DFT results

ωB97M-V/SMD//B3LYP-D4 run on second intermediate in the aqueous cleavage of the Si-Sn bond of SiH3-SnH3 (a cluster model of SiGeSn) by F⁻, 3 further explicit waters, etchant at 1 mol/L, associative path; at this point: with the bond broken and a new group on the center finished: Wiberg bond index of the Si–Sn bond to the leaving group = 0.11, IAO net charge q(Si) of the central atom = 0.94 e, leaving-tin IAO charge = 0.04 e, Wiberg bond index of the newly formed Si–F bond = 0.46
ωB97M-V/SMD//B3LYP-D4 run on Si(OH)₃–SnH₃ in aqueous solution, dash indicates the target bond, before onset of attack finished: Wiberg bond index of the Si–Sn bond to the leaving group = 0.88, IAO net charge q(Si) of the central atom = 1.52 e, leaving-tin IAO charge = 0.41 e, highest occupied molecular orbital (HOMO) energy = -9.431 eV, energy of the lowest unoccupied molecular orbital (which may be diffuse) = 0.665 eV